Q: What does r2SCAN shifted to the HSE06 gap give for rutile TiO2 in P42/mnm?
A: The direct absorption edge (α = 1 μm⁻¹) is 3.89 eV, the calculated onset–gap separation (E_onset − E_gap) is 0.50 eV, the direct absorption edge (α = 10 μm⁻¹) is 4.17 eV, the α at 589 nm (direct transitions only) is 0.00 per μm and the theoretical maximum power conversion efficiency of a 0.5 μm thick solar cell from direct absorption is 0.3 %.

Q: What does DFT-r2SCAN give for orthorhombic TiW5Cr6 in Immm, #71?
A: The bulk elastic modulus is 263 GPa.

Task: estimate the DFT-HSE06 result for bridgmanite (MgSiO3) in Pnma.
Answer: calculated min. direct gap 8.04 eV and calculated Eg (with SOC) 7.95 eV
As measured, MgSiO3 (enstatite, Pbca) has a band gap of 8.8 eV (300 K, normal-incidence specular reflectance).

Task: estimate the r2SCAN+rVV10 shifted to the HSE06 gap result for triclinic AgCdCl6 in P-1, #2.
Answer: static refractive index n(0) 2.01, high-frequency relative permittivity 4.03, real part of the complex refractive index at 589 nm 1.52, zero-frequency electronic birefringence Δn(0) 0.478, birefringence Δn at 589 nm 0.881 and direct absorption edge (α = 1 μm⁻¹) 1.57 eV

Task: estimate the r2SCAN+rVV10 shifted to the HSE06 gap result for orthorhombic BaIn2Se2S2 in Cccm, #66.
Answer: direct absorption edge (α = 1 μm⁻¹) 3.11 eV, calculated onset–gap separation (E_onset − E_gap) 0.09 eV, direct absorption edge (α = 10 μm⁻¹) 3.74 eV, α at 589 nm (direct transitions only) 0.00 per μm and theoretical maximum power conversion efficiency of a 0.5 μm thick solar cell from direct absorption 3.5 %

Task: estimate the DFT-r2SCAN result for rhombohedral YMgNi4Sn2 in R-3m, #166.
Answer: absorptive part of the interband relative permittivity at 0.5 eV 52, absorptive part of the interband relative permittivity at 0.75 eV 24, absorptive part of the interband relative permittivity at 1 eV 21, absorptive part of the interband relative permittivity at 1.25 eV 17, absorptive part of the interband relative permittivity at 1.5 eV 15 and absorptive part of the interband relative permittivity at 2 eV 12

Q: What does DFT-r2SCAN give for K2AcNb2O7 in I4/mmm?
A: The heat of formation is -2.95 eV/atom.

Q: What does DFT-r2SCAN give for Bi2GeO5 in Cmc21?
A: The calculated direct-gap volume deformation potential aV is -2.40 eV and the bulk modulus −V(∂P/∂V) is 66.0 GPa.